When LaMnSi2 in Cmcm is calculated with GGA-PBEsol, the formation energy is -0.65 eV/atom.
We ran WC on CuO in P4₂/mmc (-2.4% uniaxial strain along [100], other dimensions held) and found that its density of states within about 0.2 eV of the Fermi level is 0.545 states/eV per atom, its mean Fermi velocity is 3.014 10⁵ m/s, its energy relative to the unstrained cell is 4.711 meV/atom and its uniaxial stress, positive in tension is -5.802 GPa.
We ran r2SCAN+D3(BJ) on NbSn₂PtSe₈ in P2/m and found that its formation energy is -0.50 eV/atom.
When LT-TiPtGe is calculated with M11, the calculated band gap is 5.95 eV.
When NiIr₃Co₄ in C222 is calculated with r²SCAN, the net magnetic moment is 1.20 μB/atom.
We ran GGA-PBEsol on Hf₃TiP₄ in P3m1 and found that its lowest optical phonon at the zone centre (negative if imaginary) is 90.38 cm⁻¹.
We ran GGA-PBEsol on La₃CuN₃ in P4/mmm (remark: without LO-TO splitting) and found that its highest zone-center phonon frequency is 608 cm-1.
We ran r²SCAN on LiSrCuF₆ in P312 (remark: doubtful) and found that its hole mass (harmonic mean over directions) is 5.165 m_e.
We ran r²SCAN on Hg₄SSe₂Te in Cmmm and found that its elastic Debye temperature is 150.4 K.
When RaCd₂P₂ in P3̄m1 is calculated with MGGAC, the mean electron effective mass is 0.14 m_e.
When AlB3N4 in P-4m2 (at 3 GPa) is calculated with DFT-LDA, the calculated smallest direct gap is 3.438 eV.
When ilmenite CdSnO₃ in R3̄ (-0.75% uniaxial strain along [11-20]) is calculated with r²SCAN, the mean transverse strain is 0.284 %.
When Mo₂IrRh in P4/mmm is calculated with r²SCAN, the density of states within about 0.2 eV of the Fermi level is 0.494 states/eV per atom and the mean Fermi velocity is 7.234 10⁵ m/s.
When HfZrInGa in P4mm is calculated with TPSS, the calculated band gap is 0.00 eV.
We ran r²SCAN on NbMo₂C₂ in R3̄m and found that its phonon-limited resistivity at 300 K is 25.5 μΩ cm.
When Sc₄HfTiIr₆ in C2/m is calculated with GGA-PBEsol, the longitudinal speed of sound in a polycrystal is 4.785 km/s, the transverse speed of sound in a polycrystal is 2.501 km/s and the elastic Debye temperature is 329.6 K.
We ran r²SCAN on Ge₃Si₅ in P4̄m2 (+1.2% biaxial strain in the (110) plane) and found that its volume is 21.3 Å³/atom.
We ran r²SCAN on n = 2 Ruddlesden–Popper Sr₃Ti₂O₇ (-1.6% biaxial strain in the (001) plane) and found that its energy relative to the unstrained cell is 6.862 meV/atom and its mean in-plane stress, positive in tension is -5.510 GPa.
We ran PET-OMAD-S (machine-learned potential) on YPd₅Ge in P4/mmm and found that its formation energy is -0.74 eV/atom.
When SrRuIrSe6 in P312 is calculated with OFR2, the formation energy is -0.53 eV/atom.
When Sc₆Bi₃SbTe₂ in C2 is calculated with r²SCAN, the mean distance from Sb to its 6 nearest neighbours is 2.924 Å and the mean distance from Bi to its 6 nearest neighbours is 2.978 Å.
When Ba₂MnTeO₆ in Fm3̄m (+1.5% biaxial strain in the (001) plane, other dimensions held) is calculated with r²SCAN (remark: not the ground state; without LO-TO splitting), the highest zone-center phonon frequency is 641 cm-1.
When Sc₂N in R3̄m is calculated with GGA-PBEsol, the lowest optical phonon at the zone centre (negative if imaginary) is 51.61 cm⁻¹, the resistivity from phonons at 300 K (in the basal plane) is 27.57 μΩ cm, the resistivity from phonons at 300 K (along c) is 107.7 μΩ cm, the electron-phonon coupling constant λ is 0.303 and the electrons' mean free path at 300 K is 4.282 nm.
When Ti₆AgAl in P6̄m2 is calculated with LDA+SOC, the calculated band gap is 0.00 eV.